[DFT (r2SCAN)] Pd3Pt5 [R-3m]: hydrostatic bulk modulus = 235 GPa